formula; space group; system; method; remark; result
gas-phase reaction AsH2(NHMe) → AsH2 + NHMe; -; -; r2SCAN-D4//PBE0-D3(BJ); not checked against measurements; bond dissociation enthalpy at 298 K 226.3 kJ mol⁻¹
atomic H adsorbed on amorphous Si2N2O with 1.7 NH2, 3.4 OH and 3.4 NH per nm²; -; 0.85 adsorbates per nm²; RPBE-D3//r2SCAN+rVV10; "not checked against measurements; one small patch, and a learned potential made the glass; the surface is metastable, as it has a lower form"; "ΔE_ads (negative means binding) -0.11 eV; adsorption energy with respect to 1/2 H₂(g) 2.18 eV"
HfSi(001) surface; Pnma; outer planes as cut: Si/Hf/Hf/Si at depths of 0.0/0.1/1.4/1.5 Å, axes: 6.9 × 3.8 × 5.2 Å; rev-vdW-DF2; not checked against measurements; work function Φ 4.26 eV
W₂N; I4₁/amd; Ta diffusing by the vacancy mechanism, substitutional on the W site, paired with V_W; r2SCAN meta-GGA; -; "q_Bader(Ta) at the transition state 1.29 e; Ta magnetic moment at the saddle point 0.0 Bohr magnetons; relaxation volume at the saddle point 4.4 Å3; d_min(Ta-N) at the TS 2.14 angstrom; d_min(Ta-W) at the TS 2.67 angstrom"
amorphous form of InGaZnO₄; -; "O atom (bonded to 1 Ga and 2 Zn; 3.86 Å from the defect) at an O vacancy holding one H (charge +1; as H on metal; the missing O was bonded to 2 Ga and 1 Zn; nearest metals Ga at 1.9 Å, Zn at 2.4 Å, Ga at 2.9 Å, Ga at 3.0 Å and In at 3.5 Å)"; r2SCAN meta-GGA; "such values missed their lab check; a learned potential made the glass"; "¹⁷O quadrupole coupling C_Q (eQV_zz/h) 5.38 MHz; EFG tensor asymmetry 0.52"
H₂O* + F* → HF* + OH* step on the (211) surface of Rh; -; -; r2SCAN+rVV10//rev-vdW-DF2; "not checked against measurements; the slab's lower magnetic state isn't used"; Δ_rE for separately adsorbed species 0.22 eV
surface reaction (CH₃)₂NNH₂_ads → N(CH₃)₂_ads + NH₂_ads at the Hf/N-terminated (100) surface of HfN; -; -; rev-vdW-DF2; "this method missed its lab check; the program warned about an electronic state"; "forward barrier E_a,fwd, referenced to the adsorbed reactant 0.25 eV; energy of the activated complex relative to the reactant in the gas phase -1.18 eV"
inward transport of atomic nitrogen at the silicon-terminated (112) facet of MoSi₂ in its tetragonal form; -; most weakly bound N adatom at a coverage of 4.8 atoms/nm² (4 per cell), the rest remaining adsorbed, from its most stable surface site to its most stable subsurface site within 2.15 Å of the surface; RPBE on rescaled rev-vdW-DF2 geometries; not checked against measurements; overall electronic energy barrier (w/o ZPVE) 2.09 eV
amorphous Al2O3 with 7.2 OH per nm²; -; "reaction O-[C2H6ClSi]* + MoO2Cl2 → O-MoOCl2(O[C2H6ClSi])* at a full inhibitor layer of dichlorodimethylsilane (bound by SiMe2Cl2 + H* → SiC2H6Cl* + HCl; 3.6 per nm²), less one molecule per cell,, 1.11 nm² cell, gas at 10 Pa"; transition-state theory on r2SCAN+rVV10; "not checked against measurements; one patch of a glass that a learned potential made; the product can fall back, so it assumes a further step that takes 1 s; the slab has a lower form; with estimated vibrations"; "lg(r_net / s⁻¹) per site, competing pathways excluded, T = 250 °C -4.1; lg(r_net / s⁻¹) per site, competing pathways excluded, T = 400 °C -6.3; lg(r_net / s⁻¹) per site, competing pathways excluded, T = 550 °C -7.7"
Ni single atom on pristine 1T-phase HfSe₂ monolayer, free-standing; -; -; RPBE on r2SCAN+rVV10 geometries; "the same calculation in r2SCAN+rVV10 missed its lab check; may not be converged"; saddle-point energy for permeation relative to the free atom -1.81 eV
SiMe3Cl adsorbed on α-cristobalite SiO2(101) with 4.9 single silanols per nm²; -; undissociated, 0.61 molecules/nm²; rev-vdW-DF2//r2SCAN+rVV10; the same calculation in r2SCAN+rVV10 missed its lab check; ΔE_ads (negative means binding) -0.52 eV
gaseous hafnium tetrachloride (HfCl4); -; "Cl atom (bonded to Hf; one of 4 alike), free molecule"; r2SCAN ΔSCF on r2SCAN+rVV10 geometries; its lab check passed, but lacked some of these elements; "Cl 2p3/2 core-electron binding energy (CEBE) relative to vacuum after calibration to a single measured line 206.13 eV; Cl 2p3/2 core-level shift (CLS) from the line of Cl bound to H in gas-phase HCl -1.26 eV; Cl 2p3/2 CLS in the initial-state approximation, relative to Cl bonded to H in isolated HCl molecules 0.16 eV; Cl 2p3/2 core-level shift minus its initial-state part, relative to Cl bonded to H in gas-phase HCl -1.42 eV"